Computed values

Formula  System  Functional  Remark  Out-of-plane electric field in the film (negative if it opposes the polarization) [MV/cm]
a shorted capacitor of polar (Pca21) Hf0.5Zr0.5O2 (111) between Ru(0001) electrodes  6 cation planes thick, ordered alloy, hcp Ru strained to fit the film, abrupt single-domain model, polarization counted from cubic fluorite, with Ta in place of all the outermost cations and 1/2 O added for each outermost cation at its top interface, polarized away from the top interface  LDA on r²SCAN+rVV10 geometries  not checked against measurements  4.9
MFM capacitor at V = 0 (film: Pca21 Hf0.5Zr0.5O2 (001), both electrodes: Mo (110))  8 cation planes thick, ordered alloy, bcc Mo strained to fit the film, single domain, polarization counted from cubic fluorite, with Si in place of all the outermost cations at its top interface, polarized toward the top interface  PBEsol on r²SCAN+rVV10 geometries  not checked against measurements; an interface reacted  -3.5